First-principles data

the reaction Ru(CH3)Cp(CO)2* + O* → Ru(CH2)Cp(CO)2* + OH* on Ru(0001) precovered with 10.1 O per nm², 1.59 nm² cell; harmonic transition-state theory on RPBE//rev-vdW-DF2 (remark: the barrier may be too high, as the path starts above the reactants' lowest state; may be too fast, as any rise to the separated fragments isn't counted); log10 of the forward rate constant in s⁻¹ (200 °C, per site at unit coverages): 10.1; log10 of the forward rate constant in s⁻¹ (300 °C, per site at unit coverages): 11.0; log10 of the forward rate constant in s⁻¹ (400 °C, per site at unit coverages): 11.6
reaction Ti(CH3)2(Cp)* → Ti(CH3)(Cp)* + CH3* on C54-TiSi2(131); non-spin-polarized r2SCAN+rVV10//rev-vdW-DF2 (remark: the same calculation in rev-vdW-DF2 missed its lab check; these minima needn't be the lowest); forward barrier from the local minimum just before the transition state: 0.038 eV; reverse barrier from the local minimum just after the transition state: 0.178 eV
β-Ga2O3 [No. 12], Al_{Ga}–Mg_{Ga} complex, charge +1, spin 1, on the Ga site with 6 O at a mean 2.00 Å and the Ga site with 6 O at a mean 2.00 Å, about C1 symmetry, nucleus: Ga with 4 O at 1.80 to 1.93 Å, 3.63 Å from the atom with the most spin; r2SCAN on HSE06 geometries; quadrupole coupling eQVzz/h of ⁶⁹Ga: 29.8 MHz; net spin on the atom (in its Voronoi cell): -0.006 electrons
bare tetragonal SrTiO3(001), SrO-ended, ordered monolayer of the amine C18H39N (R-NH2 → RNH2*, R = octadecyl); rev-vdW-DF2 (remark: this kind of calculation missed its lab check); packing density with the lowest energy per molecule (out of 3.3 and 4.95): 4.95 molecules/nm²
Si0.5Ge0.5(100), with OH on each dimer's Si and H on its Ge, on alternate sides of the row, band of the O-H stretch of weakly hydrogen-bonded OH bonded to Si (2 modes per cell) at the reacting site after the step O-H* + SiMe3(NMe2) → O-SiMe3* + HNMe2, 1.2 nm² cell; r2SCAN+rVV10 (remark: one random arrangement of the alloy; the product may have lower forms; rough for a hydrogen-bonded group); anharmonic wavenumber (Morse estimate): 3564 cm-1
H2O2 adsorbate on the (110) face of fluorinated rutile SnO2, 4.7 terminal F/nm² and 4.7 bridging F/nm², molecularly adsorbed at 0.78 per nm²; r2SCAN+rVV10 (remark: the gap nearly closes, so it's sensitive to the cell and method); shortest hydrogen bond (O-H···F, from the adsorbate's H to the acceptor): 1.75 Å; largest change in O-O bond length on adsorption: -0.028 Å; largest change in O-H bond length on adsorption: 0.015 Å
InGaZnO4 (R3m) with Ge on 11.1% of the Zn sites (1.4×10²¹ cm⁻³), crystal with Ga and Zn in separate layers, periodic array of neutral dopants, at the undoped r2SCAN lattice, site symmetry m, no spin-orbit coupling; TASK on r2SCAN geometries (remark: not checked against measurements); dopant scattering potential for electrons (rms matrix element times cell volume, between states 0.73 Å⁻¹ apart and 1.51 eV from the band edge): 79 eV Å³
reaction HfH(NH2)CpCl2* → Hf(NH2)CpCl2* + H* on Hf/N-terminated HfN(100); harmonic transition-state theory on rev-vdW-DF2 (remark: this method missed its lab check on barriers); log10 of the forward rate constant in s⁻¹ (200 °C): 3.5; log10 of the forward rate constant in s⁻¹ (300 °C): 5.2; log10 of the forward rate constant in s⁻¹ (400 °C): 6.3; log10 of the backward rate constant in s⁻¹ (300 °C, per site at unit coverages): 7.5
a-Al2O3/a-InGaZnO4 stack, Al atom (bonded to 4 O at 1.74 to 2.15 Å and 1 S at 2.35 Å; bonded to the added S; 3.3 Å into the amorphous Al2O3 from the interface) at an O vacancy with added S (charge +2; 5.6 Å into the amorphous Al2O3 from the interface) in a stack; PBEsol ΔSCF on HSE06 geometries (remark: atoms' shifts narrowly missed their lab check; one small model of the interface; includes a wider rearrangement of the stack; the frozen core made Al's shifts 12% off in test molecules); core-level Al 2p binding-energy shift (relative to the mean line inside the amorphous Al2O3 without the defect): 0.74 eV; initial-state part of the Al 2p shift (relative to the mean line inside the amorphous Al2O3 without the defect): 1.03 eV; final-state (screening) part of the Al 2p shift (relative to the mean line inside the amorphous Al2O3 without the defect): -0.29 eV
intermediate in the aqueous cleavage of the Si-H bond of Si(OSiH3)2(SiH3)-H (a cluster model of silicon's native oxide) by HF2⁻ with NH4⁺, 3 further explicit waters, etchant at 1 mol/L, its parts already together, associative path; at this point: adduct; ωB97M-V/SMD//B3LYP-D4; Si-H Wiberg bond order (bond to the leaving group): 0.87; intrinsic atomic orbital charge on the central Si: 1.22 e; intrinsic atomic orbital charge on the leaving H: -0.20 e; Si-F Wiberg bond order (new bond): 0.37
an antiparallel bilayer of Bi2Te3 sliding from AbCaB CbAcB to AbCaB AcBaC stacking, sites lettered from the bottom, anions in capitals; HSE06-D3(BJ) on r2SCAN+rVV10 geometries (remark: not checked against measurements); change in the electrostatic potential step (vacuum above minus below): -90.5 mV; switchable 2D polarization (half the magnitude of the change in the vertical dipole per area): 0.401 pC/m
A-type La2O3, Ge_{La} center, charge -2, spin 1/2, about C1 symmetry, nucleus: Ge with 2 O at 1.94 to 1.98 Å and 1 La at 3.25 Å, part of the defect and with the most spin; DD-PBE0 on HSE06 geometries (remark: this charge is never the stable one; the sign means little, as η is near 1); quadrupole coupling eQVzz/h of ⁷³Ge: 46.7 MHz
Sc-O bond breaking by HCl(aq) in Sc2O3 modeled as a ScCl2(H2O)-OSc(OH)2(H2O) cluster, 3 more waters included explicitly, 1 mol dm⁻³ etchant with its components already associated, metal first takes up the new ligand; ωB97M-V/C-PCM//B3LYP-D4 (remark: this method missed its lab check; the change with temperature is unreliable; the metal has fewer neighbors than in many solids, so may react far more easily than its film; the metal may hold too few waters; ωB97M-V's barriers on metals are below measured ones; forms with a further bridge, which can be much lower, were left out); log10 of the Eyring rate per bond in s⁻¹ (80 °C, 1 mol/L of preassociated etchant): 2.3
Ni [Fm-3m], Re migration by the vacancy mechanism, path: the lowest for long-range travel, on Ni's site, paired with a vacancy of Ni; RPBE (remark: a rival form or path lies close; this method missed its lab check); migration volume (positive if pressure raises the barrier): 0.1 Å³; slope of the migration barrier with tensile biaxial strain in the (111) plane (minimum over orientations): -14 meV/%; slope of the migration barrier with tensile biaxial strain in the (111) plane (maximum over orientations): 11 meV/%; slope of the migration barrier with tensile strain under uniaxial stress along [100] (minimum over orientations): -83 meV/%; slope of the migration barrier with tensile strain under uniaxial stress along [100] (maximum over orientations): 41 meV/%
F on O's site in amorphous InGaZnO4 (cooled at 3 K/ps), at an O site originally bonded to Ga at 1.82 Å, Zn at 1.91 Å, In at 2.07 Å, Fermi level at the conduction band minimum, against ½F2 and ½O2; HISS (remark: a learned potential made the glass; not checked against measurements; one site in one model); formation energy (charge +1): 0.10 eV
magnesium- and molybdenum-codoped wurtzite AlN, with 37.5% and 12.5% of cation sites occupied, respectively, zero pressure, single Al24Mg18Mo6N48 SQS realization, uniform (no nucleation or domain walls) switching through the layered hexagonal structure; DFT-PBEsol (remark: not checked against measurements; an electronic state is unsure; a structure has almost no gap, so the k-mesh may be too coarse; a structure wasn't relaxed in its final electronic state; sensitive to the k-mesh or electronic state); switching barrier: 26.1 meV per formula unit; energy of the reversed state relative to the start, with the dopants left in place: 23.3 meV per formula unit
amorphous Si3N4 slab bearing 4.3 NH2 and 4.3 NH per square nanometer of surface, etch step (*N)2(*NH)Si(NH2) + HCl(g) → (*N)(*NH)SiCl(NH2) + *NH (HCl breaking the Si-N back bond (to *N)), at the silicon atom originally bound to nitrogen at 1.71, 1.71, 1.81 and 1.85 Å, with the 1.85 Å bond being cleaved, 1.16 nm² slab model; r2SCAN+rVV10 (remark: its edge-sharing tetrahedra may be unusually reactive; one patch of a glass that a learned potential made; one site of one small amorphous model; the surface is metastable, as it has a lower form); length of the new Si-Cl bond in the product: 2.11 Å; length of the new N-H bond in the product: 1.02 Å
homogeneous gas reaction in which CoCl2 and Al(C2H5)3 swap ligands to yield Co(C2H5)Cl and Al(C2H5)2Cl; collision-limit rate theory on PBE0-D3(BJ)//ωB97X-D3(BJ) (remark: not checked against measurements; no saddle was found, and the real rate may be far lower; one step's saddle wasn't found in DFT; the pair may be trapped as a complex); log10 of an upper bound on the rate constant in cm³ molecule⁻¹ s⁻¹ (100 °C, high-pressure limit): -9.5; log10 of an upper bound on the rate constant in cm³ molecule⁻¹ s⁻¹ (200 °C, high-pressure limit): -9.5; log10 of an upper bound on the rate constant in cm³ molecule⁻¹ s⁻¹ (300 °C, high-pressure limit): -9.5; log10 of an upper bound on the rate constant in cm³ molecule⁻¹ s⁻¹ (400 °C, high-pressure limit): -9.4
a-Ta2O5, reaction Ta-O + HCl → Ta-Cl + H-O of one molecule with one Ta-O bond, transition state for one 1.89 Å Ta–O bond chosen for a low TS energy, attacked Ta bonded to 5 O, leaving O bonded to 2 Ta with a bond angle of 160°; r2SCAN+rVV10 (remark: a learned potential made the glass; the attacked bond doesn't fully break; a higher saddle may lie on the way); Bader charge of the attacked Ta: 2.92 e; Bader charge of the leaving O: -1.22 e; Bader charge of the molecule's Cl: -0.61 e; Bader charge of the transferred H: 0.53 e
amorphous SiO2 slab bearing 4.1 OH per square nanometer of surface, band of the rock of CH3 bonded to N (the 2nd highest in wavenumber of 4 such; one mode per cell) at the reacting site after the step O-H* + SiMe2(NMe2)2 → O-SiMe(NMe2)2* + CH4, 1.5 nm² supercell; rev-vdW-DF2 (remark: such values missed their lab check in r2SCAN+rVV10; one small patch, and a learned potential made the glass; the product may have lower forms); harmonic wavenumber: 1227 cm-1
amorphous Ga-Zn oxide (Ga:Zn = 1:2), Zn atom (neighbours O at 1.97, 2.02, 2.03 and 2.10 Å; nearest metal Ga at 2.86 Å; 3.79 Å from the defect) at an O vacancy (charge +2; the missing O was bonded to 1 Ga and 3 Zn; nearest metals Ga at 2.1 Å, Zn at 2.4 Å, Zn at 2.4 Å, Zn at 2.6 Å and Zn at 3.3 Å); HSE06 on r2SCAN geometries (remark: such values missed their lab check; a learned potential made the glass; includes a lasting rearrangement of the glass); quadrupole coupling C_Q of ⁶⁷Zn: 18.3 MHz; field-gradient asymmetry η: 0.67
amorphous oxide with a metal composition of In:Ga:Zn = 1:1:4, O atom (neighbours Ga at 1.87 Å (which has 4 O), Zn at 2.00 Å (4 O), Zn at 2.07 Å (4 O), Zn at 2.15 Å (4 O); 3.15 Å from the defect) at an O vacancy (charge +2; the missing O was bonded to 1 In, 1 Ga and 2 Zn; nearest metals Zn at 2.6 Å, In at 2.6 Å, Ga at 2.7 Å, Zn at 2.8 Å and Ga at 3.2 Å), broadening of 1 eV, energy axis shifted so the ZnO peak matches experiment; r2SCAN with a full core hole (remark: not checked against measurements; a learned potential made the glass); peak cross-section of the O K-edge absorption (1st of 3 peaks): 1.25 Mb; peak cross-section of the O K-edge absorption (2nd of 3 peaks): 0.98 Mb; peak cross-section of the O K-edge absorption (3rd of 3 peaks): 0.43 Mb
acetylacetone (enol) adsorbed on hydroxylated monoclinic ZrO2(-111), with 2.3 terminal OH, 2.3 bridging OH and 2.3 H2O per nm², coverage 0.75 per nm², reacted: split into C5H7O2 (on Zr) and H (on O), 1 O-H bond opened; RPBE-D3//r2SCAN+rVV10 (remark: not checked against measurements; other products may be lower); reactive adsorption energy from the gas (negative if exothermic): -1.08 eV
Si3H8* → SiH3SiH2SiH2* + H* step on Si-terminated CoSi2(111) at a PF3 precoverage of 1.8 nm⁻², 1.12 nm² surface supercell; harmonic transition-state theory on RPBE//rev-vdW-DF2 (remark: the reactant is unbound in this method, so this means little); log10 of the forward rate constant in s⁻¹ (200 °C): 5.0; log10 of the forward rate constant in s⁻¹ (300 °C): 6.2; log10 of the forward rate constant in s⁻¹ (400 °C): 7.0